Calculated properties

BH* on Mo(111), 1.2 nm² cell
functional: rev-vdW-DF2
remark: lies above a mixture of thinner and denser layers in rev-vdW-DF2
mean formation energy per adsorbate (2.5 per nm², against BH3(g) and H2(g)): -2.15 eV

adlayer of atomic H on Ni-terminated δ-Ni₂Si(100) (axes b < a < c), 1.05 nm² cell
functional: RPBE//rev-vdW-DF2
remark: not checked against measurements
mean formation energy per adsorbate (1.0 per nm², against H2(g)): -0.18 eV
mean formation energy per adsorbate (3.8 per nm², against H2(g)): -0.21 eV
mean formation energy per adsorbate (7.6 per nm², against H2(g)): -0.13 eV
mean formation energy per adsorbate (11.5 per nm², against H2(g)): -0.10 eV
mean formation energy per adsorbate (13.4 per nm², against H2(g)): -0.05 eV

an adlayer of SiCl on Co/Si-terminated CoSi2(110), 1.21 nm² cell
functional: optB88-vdW//rev-vdW-DF2
remark: not checked against measurements
mean formation energy per adsorbate (0.8 per nm², against SiH4(g), HCl(g) and H2(g)): -1.58 eV
mean formation energy per adsorbate (6.6 per nm², against SiH4(g), HCl(g) and H2(g)): -1.65 eV
mean formation energy per adsorbate (7.4 per nm², against SiH4(g), HCl(g) and H2(g)): -1.62 eV
mean formation energy per adsorbate (9.9 per nm², against SiH4(g), HCl(g) and H2(g)): -1.44 eV

atomic H adlayer on Ru(101̄1), 0.93 nm² cell
functional: r²SCAN+rVV10//rev-vdW-DF2
mean formation energy per adsorbate (17.3 per nm², against H2(g)): -0.60 eV
mean formation energy per adsorbate (22.7 per nm², against H2(g)): -0.52 eV
mean formation energy per adsorbate (23.8 per nm², against H2(g)): -0.49 eV

an adlayer of atomic Cl on Si/Ti-terminated Ti5Si3(0001), 1.44 nm² cell
functional: rev-vdW-DF2
remark: not checked against measurements
mean formation energy per adsorbate (4.2 per nm², against Cl2(g)): -2.92 eV
mean formation energy per adsorbate (5.6 per nm², against Cl2(g)): -2.67 eV
mean formation energy per adsorbate (6.9 per nm², against Cl2(g)): -2.49 eV
mean formation energy per adsorbate (8.3 per nm², against Cl2(g)): -2.33 eV

overlayer of F atoms on hexagonal MoSi₂(101̄1) (Si termination), 1.07 nm² cell
functional: optB88-vdW//rev-vdW-DF2
remark: not checked against measurements; the surface itself rearranges; lies above a mixture of thinner and denser layers in rev-vdW-DF2
mean formation energy per adsorbate (5.6 per nm², against F2(g)): -4.01 eV

SiF* on Rh(111), 1.01 nm² cell
functional: rev-vdW-DF2
remark: the surface itself rearranges
mean formation energy per adsorbate (11.9 per nm², against HF(g), SiH4(g) and H2(g)): -2.62 eV

an adlayer of atomic O on W(110), 1.14 nm² cell
functional: rev-vdW-DF2
mean formation energy per adsorbate (0.9 per nm², against O2(g)): -4.29 eV
mean formation energy per adsorbate (2.6 per nm², against O2(g)): -4.34 eV
mean formation energy per adsorbate (5.3 per nm², against O2(g)): -4.35 eV
mean formation energy per adsorbate (7.9 per nm², against O2(g)): -4.29 eV
mean formation energy per adsorbate (10.5 per nm², against O2(g)): -4.23 eV
mean formation energy per adsorbate (14.1 per nm², against O2(g)): -4.08 eV

CH₃C adlayer on Al-terminated RuAl(100), 1.07 nm² cell
functional: rev-vdW-DF2
remark: not checked against measurements
mean formation energy per adsorbate (0.9 per nm², against CH4(g) and H2(g)): 2.73 eV
mean formation energy per adsorbate (2.8 per nm², against CH4(g) and H2(g)): 2.69 eV
mean formation energy per adsorbate (3.7 per nm², against CH4(g) and H2(g)): 2.68 eV
mean formation energy per adsorbate (4.7 per nm², against CH4(g) and H2(g)): 2.68 eV
mean formation energy per adsorbate (5.6 per nm², against CH4(g) and H2(g)): 2.68 eV
mean formation energy per adsorbate (6.5 per nm², against CH4(g) and H2(g)): 2.70 eV

adlayer of Cp on Si-terminated TiSi(210) (axes b < c < a), 0.97 nm² cell
functional: optB88-vdW//rev-vdW-DF2
remark: not checked against measurements; the surface itself rearranges
mean formation energy per adsorbate (2.1 per nm², against CH4(g) and H2(g)): 4.59 eV
mean formation energy per adsorbate (3.1 per nm², against CH4(g) and H2(g)): 4.83 eV
mean formation energy per adsorbate (4.1 per nm², against CH4(g) and H2(g)): 5.06 eV

Si-terminated TaSi₂(101̄2) with an adlayer of Ta atoms, 1.53 nm² cell
functional: RPBE//rev-vdW-DF2
remark: not checked against measurements; at best metastable in rev-vdW-DF2; lies above a mixture of thinner and denser layers in rev-vdW-DF2; may be far too high, as forms that rebuild the surface were set aside
mean formation energy per adsorbate (7.9 per nm², against Ta(s)): 0.46 eV

EtCp-covered CoAl(110) with Al/Co termination, 1.6 nm² cell
functional: RPBE//rev-vdW-DF2
remark: not checked against measurements
mean formation energy per adsorbate (0.6 per nm², against CH4(g) and H2(g)): 8.01 eV
mean formation energy per adsorbate (1.3 per nm², against CH4(g) and H2(g)): 8.06 eV
mean formation energy per adsorbate (1.9 per nm², against CH4(g) and H2(g)): 8.02 eV
mean formation energy per adsorbate (2.5 per nm², against CH4(g) and H2(g)): 8.27 eV
mean formation energy per adsorbate (4.4 per nm², against CH4(g) and H2(g)): 8.96 eV

OH* on Co(0001), 0.85 nm² cell
functional: optB88-vdW//rev-vdW-DF2
remark: not checked against measurements; at best metastable in rev-vdW-DF2
mean formation energy per adsorbate (11.8 per nm², against H2O(g) and H2(g)): -0.33 eV
mean formation energy per adsorbate (14.1 per nm², against H2O(g) and H2(g)): -0.21 eV

P-covered NiSi(111) surface with Ni/Si termination (atomic P adlayer), 1.16 nm² cell
functional: r²SCAN+rVV10//rev-vdW-DF2
remark: not checked against measurements
mean formation energy per adsorbate (0.9 per nm², against PH3(g) and H2(g)): -1.30 eV
mean formation energy per adsorbate (2.6 per nm², against PH3(g) and H2(g)): -1.27 eV
mean formation energy per adsorbate (5.2 per nm², against PH3(g) and H2(g)): -1.03 eV
mean formation energy per adsorbate (7.8 per nm², against PH3(g) and H2(g)): -0.83 eV
mean formation energy per adsorbate (10.4 per nm², against PH3(g) and H2(g)): -0.65 eV
mean formation energy per adsorbate (13.0 per nm², against PH3(g) and H2(g)): -0.51 eV

H adatoms on the Si-terminated (011) surface of MnP-type RhSi (axes b < a < c), 1.58 nm² cell
functional: optB88-vdW//rev-vdW-DF2
remark: not checked against measurements
mean formation energy per adsorbate (0.6 per nm², against H2(g)): -0.31 eV
mean formation energy per adsorbate (7.6 per nm², against H2(g)): -0.30 eV
mean formation energy per adsorbate (10.1 per nm², against H2(g)): -0.31 eV
mean formation energy per adsorbate (12.6 per nm², against H2(g)): -0.21 eV
mean formation energy per adsorbate (15.2 per nm², against H2(g)): -0.14 eV
mean formation energy per adsorbate (17.7 per nm², against H2(g)): -0.11 eV

an adlayer of CN on Si-terminated IrSi(011) (axes b < a < c), 1.57 nm² cell
functional: rev-vdW-DF2
remark: not checked against measurements
mean formation energy per adsorbate (0.6 per nm², against CH4(g), NH3(g) and H2(g)): 2.37 eV
mean formation energy per adsorbate (2.5 per nm², against CH4(g), NH3(g) and H2(g)): 2.34 eV
mean formation energy per adsorbate (5.1 per nm², against CH4(g), NH3(g) and H2(g)): 2.41 eV
mean formation energy per adsorbate (10.2 per nm², against CH4(g), NH3(g) and H2(g)): 2.74 eV

adlayer of MeCp on Hf/N-terminated HfN(100), 1.54 nm² cell
functional: optB88-vdW//rev-vdW-DF2
remark: not checked against measurements
mean formation energy per adsorbate (0.6 per nm², against CH4(g) and H2(g)): 4.33 eV
mean formation energy per adsorbate (1.3 per nm², against CH4(g) and H2(g)): 4.38 eV
mean formation energy per adsorbate (1.9 per nm², against CH4(g) and H2(g)): 4.35 eV
mean formation energy per adsorbate (2.6 per nm², against CH4(g) and H2(g)): 4.37 eV
mean formation energy per adsorbate (3.2 per nm², against CH4(g) and H2(g)): 4.74 eV

SiF adlayer on Si-terminated Mo₃Si(110), 1.35 nm² cell
functional: optB88-vdW//rev-vdW-DF2
remark: not checked against measurements; at best metastable in rev-vdW-DF2; a forced packing, past saturation
mean formation energy per adsorbate (14.0 per nm², against HF(g), SiH4(g) and H2(g)): -0.95 eV

cyclopentadienyl on the Ir(111) surface, 1.61 nm² cell
functional: RPBE//rev-vdW-DF2
remark: not checked against measurements
mean formation energy per adsorbate (4.3 per nm², against CH4(g) and H2(g)): 7.13 eV

CH₃C overlayer on IrAl(110) with both Al and Ir exposed, 1.02 nm² cell
functional: r²SCAN+rVV10//rev-vdW-DF2
remark: not checked against measurements; at best metastable in rev-vdW-DF2; a forced packing, past saturation
mean formation energy per adsorbate (11.7 per nm², against CH4(g) and H2(g)): 3.30 eV

an adlayer of atomic Si on Al-terminated θ-CuAl2(001), 1.46 nm² cell
functional: optB88-vdW//rev-vdW-DF2
remark: not checked against measurements; the surface itself rearranges
mean formation energy per adsorbate (10.9 per nm², against SiH4(g) and H2(g)): 0.11 eV

N(CH₃)₂ overlayer on Al₃Sc(111) with both Al and Sc exposed, 1.16 nm² cell
functional: optB88-vdW//rev-vdW-DF2
remark: not checked against measurements
mean formation energy per adsorbate (0.9 per nm², against CH4(g), NH3(g) and H2(g)): 1.00 eV
mean formation energy per adsorbate (1.7 per nm², against CH4(g), NH3(g) and H2(g)): 0.96 eV
mean formation energy per adsorbate (2.6 per nm², against CH4(g), NH3(g) and H2(g)): 0.97 eV
mean formation energy per adsorbate (3.4 per nm², against CH4(g), NH3(g) and H2(g)): 0.97 eV
mean formation energy per adsorbate (4.3 per nm², against CH4(g), NH3(g) and H2(g)): 1.12 eV
mean formation energy per adsorbate (5.2 per nm², against CH4(g), NH3(g) and H2(g)): 1.18 eV

NH adlayer on Si-terminated NiSi₂(111), 1.15 nm² cell
functional: RPBE//rev-vdW-DF2
remark: not checked against measurements; the surface itself rearranges; at best metastable in rev-vdW-DF2; lies above a mixture of thinner and denser layers in rev-vdW-DF2
mean formation energy per adsorbate (11.3 per nm², against NH3(g) and H2(g)): 0.66 eV

Si-terminated Mo₅Si₃(110) with an adlayer of Mo atoms, 1.01 nm² cell
functional: r²SCAN+rVV10//rev-vdW-DF2
remark: not checked against measurements; lies above a mixture of thinner and denser layers in rev-vdW-DF2
mean formation energy per adsorbate (4.0 per nm², against Mo(s)): 1.13 eV
mean formation energy per adsorbate (6.0 per nm², against Mo(s)): 0.94 eV
mean formation energy per adsorbate (8.0 per nm², against Mo(s)): 0.90 eV
mean formation energy per adsorbate (9.9 per nm², against Mo(s)): 0.80 eV
mean formation energy per adsorbate (11.9 per nm², against Mo(s)): 0.67 eV